DFT results

Within PBE+U, Mn3Fe2TiO8 in C2/m is found to have a maximum site-projected spin moment of 4.580 Bohr magnetons.
Within SevenNet-l3i5+D3(BJ) (machine-learned potential), ordered In0.5Sc0.5N in P-4m2, #115 (+1% equibiaxial strain in (001)) is found to have a cell volume per atom of 15.0 Å³/atom.
TiW3 in C2/m, #12 (uniaxial strain ε = -2% along [010]) was studied in EAM (force field), where its total energy per atom referenced to zero strain equals 6.775 meV atom⁻¹ and its σ_uniaxial (tensile > 0) equals -6.631 GPa.
Within PET-OMAD-S (machine-learned potential), LiBeP in P4/nmm (+1% biaxial strain in the (001) plane) is found to have a total energy per atom referenced to zero strain of 1.292 meV atom⁻¹ and a mean biaxial stress (tension positive) of 1.622 GPa.